formula  system  functional  remark  result
initially bare monoclinic HfO2(-111), then modified (added HCl: 3.1 per nm²)  recoil ejection of Cl from the surface, kick along the outward normal to the Cl atom, which has 1 Cl-Hf bond to the surface and is outermost, 1.31 nm² cell at 0 K  r2SCAN molecular dynamics  not checked against measurements; the fragment may still share charge with the slab where its flight was stopped  estimated outward kinetic energy of the ejected Cl atom after a recoil of 6.016 eV 0.06 eV
initially adsorbate-free W(110) slab with Cl added at an areal density of 3.5 nm⁻²  recoil ejection of Cl from the surface, kick along the outward normal to the Cl atom, which has 3 Cl-W bonds to the surface and is outermost, 0.85 nm² cell at 0 K  r2SCAN molecular dynamics  not checked against measurements  estimated outward kinetic energy of the ejected Cl atom after a recoil of 4.479 eV 0.13 eV; estimated outward kinetic energy of the ejected Cl atom after a recoil of 6.295 eV 1.97 eV
Si(111), with one H on each top Si atom, then modified (added HCl: 5.2 per nm²)  recoil ejection of Cl from the surface, kick along the outward normal to the Cl atom, which has 1 Cl-Si bond to the surface and is outermost, 1.15 nm² cell at 0 K  r2SCAN molecular dynamics  not checked against measurements  estimated outward kinetic energy of the ejected Cl atom after a recoil of 6.204 eV 0.54 eV; estimated outward kinetic energy of the ejected Cl atom after a recoil of 6.545 eV 1.03 eV
(100)-oriented TiN with 11.2 × 10¹⁴ chlorine atoms/cm² added to its bare surface  recoil ejection of Cl from the surface, kick along the outward normal to the Cl atom, which has 1 Cl-Ti bond to the surface and is outermost, 0.71 nm² cell at 0 K  r2SCAN molecular dynamics  not checked against measurements  estimated outward kinetic energy of the ejected Cl atom after a recoil of 3.494 eV 0.17 eV; estimated outward kinetic energy of the ejected Cl atom after a recoil of 5.201 eV 1.79 eV
initially bare Cu(110), then modified (added Cl: 8.4 per nm²)  recoil ejection of Cl from the surface, kick along the outward normal to the Cl atom, which has 2 Cl-Cu bonds to the surface and is outermost, 0.72 nm² cell at 0 K  r2SCAN molecular dynamics  not checked against measurements  estimated outward kinetic energy of the ejected Cl atom after a recoil of 4.011 eV 0.15 eV; estimated outward kinetic energy of the ejected Cl atom after a recoil of 5.199 eV 1.45 eV